At the r²SCAN level, monoclinic In₂GaB₂N₅ (space group Cm) shows a mean Ga-site bond distance (CN = 4) of 1.933 Å. According to r²SCAN, monoclinic Sr₂Mg₂SiGa (space group P2₁/m) has a mean Ga-site bond distance (CN = 4) of 2.867 Å.